{"formula": "InGaZnO4 (R3m) with [W_Zn] = 7.7×10²⁰ cm⁻³ (6.25% of all Zn sites)", "case": "Ga and Zn each in their own layers, supercell of neutral dopants, lattice constants from undoped r2SCAN, 3m dopant site, SOC not included", "xc": "TASK on r²SCAN geometries", "remark": "not checked against measurements", "centre energy of the second-lowest minority-spin W d band in the conduction band relative to Ev [eV]": 5.78, "E_bottom of the second-lowest minority-spin W d level in the CB measured from the VBM [eV]": 5.73, "top of the second-lowest minority-spin W d state within the conduction band, measured from the VBM [eV]": 5.82, "electron occupancy of the next-to-lowest minority-spin W d level lying in the conduction band [%]": 0.0, "W share of the second-lowest minority-spin W d level in the conduction band [%]": 61}